First-principles data

formula, space group, case, functional, remark, result
substitutional nitrogen impurity (N_O) in an amorphous oxide of In and Zn in the atomic ratio 1:3, -, "at an O site originally bonded to Zn at 1.93 Å, Zn at 2.02 Å, Zn at 2.03 Å, In at 2.11 Å", DD-PBE0, "a learned potential made the glass; not checked against measurements, and a related check on crystals missed; one site in one model", (+/-) transition level below the conduction band 0.99 eV; (+/-) transition level above the valence band 1.79 eV
"aqueous conversion of [CoF4(H2O)2]⁻ (octahedral, singlet) to [CoF4(H2O)]⁻ (trigonal bipyramidal, quintet)", -, balanced by liquid water, ωB97M-V/SMD//B3LYP-D4 with no outer waters, not checked against measurements, ΔG° at 25 °C -10.2 kJ/mol
"electron-induced cleavage of a free GaH3(C2H4) molecule into neutral GaH3, the C2H4⁺ fragment ion and 2 outgoing electrons", -, -, CCSD(T)//ωB97X-D3(BJ), not checked against measurements, minimum energy thermochemically required for the reaction at 0 K 10.79 eV
gas-phase reaction SrCp2 + HF → SrCpF + CpH, -, -, transition-state theory on PBE0-D3(BJ), not checked against measurements; the saddle lies below the separated products; the reactants first form a complex; the barrier from the reactants' complex may be much higher, log10 of the reaction frequency per molecule (s⁻¹) in 100 Pa of co-reactant at 400 °C 6.4
the reaction CH2CCH* → CH2C* + CH* on Al-terminated θ-CuAl2(001), -, -, rev-vdW-DF2, not checked against measurements, "reaction energy relative to isolated adsorbed species, without coadsorbate interactions 0.12 eV"
F adatom on freestanding monolayer 1T-HfS2, -, -, HSE, -, stable defect charge q (EF = midgap) -1 e; q_max (stable charge states) 1 e; q_min (stable charge states) -1 e
O at the Σ13 (510)[001] symmetric tilt grain boundary in fcc Cu, -, one solute atom per 0.98 nm², r²SCAN, not checked against measurements, "segregation energy of the interstitial solute to the free surface, referenced to an interstitial site in bulk Cu, most favourable site on either fracture surface (negative favours segregation) -2.28 eV"
monoclinic HfO2, P2_1/c, "Bi atom occupying a Hf lattice site (BiHf), net spin 1 μB at charge 0 and 0 μB at charge -1", DD-r2SCAN, "one charge is never the lowest (negative U); such barriers missed their lab check, and real ones can be far lower", "Eb,n (classical, CC diagram, q = 0 before capture) 2.38 eV"
reaction Mo(N(CH3)2)* + H* → Mo* + HN(CH3)2* on Si-terminated Mo5Si3(110), -, -, RPBE//rev-vdW-DF2, this method puts whole depositions too far uphill, "reaction energy relative to isolated adsorbed species, without coadsorbate interactions 1.39 eV"
wurtzite InN, P6_3mc, P atom occupying an In lattice site (PIn), DD-RSH-CAM + a hydrogenic model with r2SCAN's band mass, an unsure finite-size correction; this method missed its lab check, (2+/+) double donor level above the valence band 0.66 eV; (2+/+) double donor level below the conduction band 0.02 eV; (+/0) donor level above the valence band 0.68 eV; (+/0) donor level below the conduction band 0.00 eV
intermediate in the aqueous oxidation of the Si-Ge bond of SiH(SiH3)2-GeH3 (a cluster model of SiGe) by HO2⁻, -, "3 further explicit waters, etchant at 1 mol/L, multistep oxidation; at this point: adduct", ωB97M-V/SMD//B3LYP-D4, -, Wiberg bond index of the Si–Ge bond to the leaving group 0.59; IAO partial charge of the central Si 0.44 e; IAO charge q(Ge) of the leaving atom -0.09 e; WBI of the newly formed Si–O bond 0.43
diamond cubic Si, -, "Nb interstitial defect (Nb_i), charge +2, spin 3/2, about Td symmetry, nucleus: Si with 4 Si at 2.35 to 2.36 Å, 5.96 Å from the atom with the most spin, mean of 12 alike", r2SCAN on HSE06 geometries, sensitive to the k-mesh; the isotropic part lacks core polarization, ²⁹Si isotropic hyperfine coupling constant -2.22 MHz; anisotropic ²⁹Si hyperfine constant b (A∥ = a + 2b) -0.41 MHz
5-atom Sb cluster on a single sheet of h-BN, -, "lowest form found, unreacted with the surface", rev-vdW-DF2, the same calculation in r2SCAN+rVV10 missed its lab check, energy per atom to break the cluster up completely into isolated adatoms on the surface 2.20 eV; detachment energy of one atom to an isolated adatom 1.57 eV; Eb = (E_slab + n E_atom − E_cluster/slab)/n 2.38 eV; energy cost of dividing into two surface-bound clusters with 3 and 2 atoms 2.12 eV
F-43m phase of SiGe with Bi-for-Si substitution at 6.25% of the Si positions (doping level 1.5×10²¹ cm⁻³), -, "ordered alloy, periodic array of neutral dopants, at the undoped r2SCAN lattice, no spin-orbit coupling", TASK on r2SCAN geometries, the same calculation in HSE06 missed its lab check, calculated band gap change of the undoped host at the same electron concentration in a jellium background -0.048 eV
2H-WSe2, -, "H-H pair (H_i–H_i), 2H polytype, at the measured lattice, charge 0, Ci but nearly C2h symmetry, local vibrational mode: the highest of 5, mainly a stretch of H-H", RPBE, -, mode frequency (harmonic) 4075 cm-1
WSi2, I4/mmm, "randomly distributed H interstitials, 5.8 per 100 lattice sites", r2SCAN on PBEsol geometries, -, density of states at the Fermi level 0.18 states/(eV atom)
polycrystalline CsCl-type NiAl interconnect line with a 2 nm nonconducting liner, -, "trench twice as deep as wide, 295 K, diffuse walls, grains as long as the conductor is wide", LAK + a Boltzmann-Landauer line model, not checked against measurements; some of the line model's inputs missed their lab checks; the grain boundaries' resistance may not be converged; the grain boundaries' resistance may depend on the cell, normalized line resistance R/L for a 10 nm trench width 2610 Ω/μm; normalized line resistance R/L for a 15 nm trench width 600 Ω/μm; normalized line resistance R/L for a 20 nm trench width 242 Ω/μm; normalized line resistance R/L for a 50 nm trench width 19.9 Ω/μm
"a-Si2N2O surface (1.7 NH2 nm⁻², 3.4 OH nm⁻², 3.4 NH nm⁻²)", -, "band of the Si-N stretch of NH2 bonded to Si (mixed with the motion of the slab's own bonds; antisymmetric Si-N stretch of NH bonded to two Si; 3 modes per cell), 1.2 nm² cell", GGA-PBEsol, "such values missed their lab check in r2SCAN+rVV10; one small patch, and a learned potential made the glass", intensity-weighted ⟨ν̃_harm⟩ 862 cm-1
"TiN (100), bare", -, "tricarbonyl(trimethylenemethane)ruthenium adsorbed on a full inhibitor layer of trimethoxy(propyl)silane (bound by Si(nPr)(OMe)3 → SiC5H13O2* + CH3O*; 1.7 per nm²), 1.78 nm² cell", optB88-vdW//r2SCAN+rVV10, not checked against measurements; its electronic state is in doubt, non-dissociative adsorption energy (negative if bound) -0.63 eV
BiPbPd2, Cm, "r2SCAN structure, axes c < a < b", PBEsol + Boltzmann transport with a constant mean free path, the same calculation in r2SCAN missed its lab check; the mean Hall coefficient's sign depends on the scattering that is assumed, direction-averaged initial slope dρ_H/dB of the ordinary Hall resistivity at 295 K (negative if electron-like) 0.150 ×10⁻¹⁰ m³/C
isolated neutral Xe–Ta diatomic system, -, "lowest electronic state found, relative to the separate atoms", scalar-relativistic Hartree-Fock, "not checked against measurements; lacks spin-orbit coupling, which matters here", interaction energy ΔE_int at 3.25 Å 0.390 eV; interaction energy ΔE_int at 3.5 Å 0.280 eV
RuAl, Pm-3m, "(210) surface, 16.0 Å slab, relaxed in the 1×1 cell, cut between atomic planes 0.67 Å apart, with Ru outermost on one side and Al on the other", r²SCAN, r2SCAN probably overstates the clean faces' magnetism, work function Φ (on the side cut with Ru outermost) 4.36 eV; work function Φ (on the side cut with Al outermost) 4.27 eV
N2H4 adsorbed on the Ru(10-15) surface, -, -, RPBE//rev-vdW-DF2, the same calculation in rev-vdW-DF2 missed its lab check, "ΔE_ads (negative for stable adsorption) -1.19 eV; formation energy (reference species: NH3(g), H2(g)) 0.82 eV"
the gas-phase dissociative ionization e⁻ + CFClBr → CFCl + Br⁺ + 2 e⁻, -, -, B2GP-PLYP-D3(BJ)//ωB97X-D3(BJ), not checked against measurements, minimum energy thermochemically required for the reaction at 0 K 13.58 eV
gaseous N2F2, -, name: difluorodiazene, binary-encounter-Bethe (BEB) theory on Hartree-Fock orbitals with an ωB97M-V threshold, not checked against measurements, total ionization cross section at an incident electron energy of 15 eV 0.0832 Å²; total ionization cross section at an incident electron energy of 20 eV 0.556 Å²; total ionization cross section at an incident electron energy of 30 eV 1.91 Å²; total ionization cross section at an incident electron energy of 50 eV 3.60 Å²; total ionization cross section at an incident electron energy of 70 eV 4.37 Å²; total ionization cross section at an incident electron energy of 100 eV 4.75 Å²
isolated neutral Ni–La diatomic system, -, "lowest electronic state found, relative to the separate atoms", scalar-relativistic CCSD(T), "not checked against measurements; less sure, as one determinant describes the pair poorly", interaction energy ΔE_int at 1.1 Å 85.15 eV; interaction energy ΔE_int at 1.2 Å 51.22 eV
reaction cyclo[CH(SiI)CHCHCHCH]* → cyclo[CH(Si)CHCHCHCH]* + I* on Si-terminated TiSi(210) (axes b < c < a), -, -, harmonic transition-state theory on r2SCAN+rVV10//rev-vdW-DF2, the same calculation in rev-vdW-DF2 missed its lab check on barriers, log₁₀ of the forward rate constant kf (s⁻¹) at 200 °C 3.1; log₁₀ of the forward rate constant kf (s⁻¹) at 300 °C 4.6; log₁₀ of the forward rate constant kf (s⁻¹) at 400 °C 5.7; log10 of the backward rate constant in site⁻¹ s⁻¹ at 300 °C and unit coverages 6.5
low-density amorphous InGaZnO4 (4.75 g/cm³), -, "Zn atom (bonded to 4 O at 1.90 to 2.10 Å), defect-free, quenched sample 6", r²SCAN, such values missed their lab check; a learned potential made the glass, QCC C_Q for Zn-67 27.6 MHz; electric-field-gradient (EFG) asymmetry η 0.46
amorphous SiO2 surface at a coverage of 4.1 OH per nm², -, "O atom (in a molecule with no bond to the surface; bonded to 2 H; accepting an H bond from O, donating an H bond to O) of intact adsorbed H2O, coverage 0.69 per nm²", r2SCAN ΔSCF on r2SCAN+rVV10 geometries, "not checked against measurements; one small patch, and a learned potential made the glass; the surface is metastable, as it has a lower form", O 1s BE shift from O with 2 bonded H neighbors in H2O vapor -0.72 eV; initial-state component of the O 1s binding energy shift with respect to O coordinated by 2 H atoms in gaseous H2O 0.75 eV; screening term in ΔEB(O 1s) relative to O bound to 2 H in H2O(g) -1.47 eV
the aqueous equilibrium [In(C5H7O2)(H2O)4]²⁺ ⇌ [In(C5H7O2)(OH)(H2O)3]⁺ + H⁺, -, "ligand, in any protonation state: acetylacetonate", ωB97M-V/SMD//B3LYP-D4 with no outer waters and a literature proton hydration energy, this method missed its lab check; the method's mean absolute error on like measurements is 4.1 log units; a structure keeps a stray imaginary mode, "dissociation constant (pKa, 25 °C) -0.1; standard reaction free energy ΔG° at 25 °C -0.4 kJ/mol"
SiO2 on the polar faces of 4H-SiC, -, C atom (bonded to 1 H at 1.08 Å and 3 Si at 1.86 to 1.87 Å; bonded to the added H; 0.8 Å into the 4H-SiC from the interface at the C face (000-1) of 4H-SiC) at interstitial H (charge 0; spin moment 1 μB; 0.3 Å into the amorphous SiO2 from the interface at the C face (000-1) of 4H-SiC) in a stack, HSE06 ΔSCF, atoms' shifts narrowly missed their lab check; one small model of the interface; the mean of any spin-split line, ΔEB(C 1s) relative to the same atom in the defect-free system -0.29 eV
solid Al(C7H13N)Cl2H (C7H13N has SMILES C1CN2CCC1CC2), -, "molecular crystal, space group P21/c, hypothetical packing copied from the Ga analogue", rev-vdW-DF2, -, density 1.407 g/cm^3; lattice parameter along the unique axis 15.717 Å; lowest non-acoustic phonon frequency at the Gamma point 26 cm-1